[r2SCAN] ScGeSb (P4/nmm, #129): a = 3.799 Å, c = 8.926 Å, theoretical density = 6.171 g/cm^3, mean NN distance = 2.866 Å, average distance from Sc to its 9 nearest neighbors = 2.980 Å
[PBEsol] Rh3CuZn2, (010) thin film, thickness ≈ 13 Å, indexed as {110} in the underlying cubic cell: WF = 5.05 eV
[r2SCAN] L10 CoPt (P4/mmm, #123), cobalt-site manganese (Mn_Co), 6.25% Mn substitution: density of electronic states g(E) within roughly 0.4 eV on either side of the Fermi level = 0.784 states/eV per atom, electron spin polarization in an energy window around E_F = -59.67 %, total spin moment per cell = 40.24 μB, highest spin moment of any atom = 3.821 μB
[PBEsol] Ba4SbTe2Br (I4/mmm, #139), (1 0 0) slab, 13.8 Å thin film: ionization potential (IP) = 3.33 eV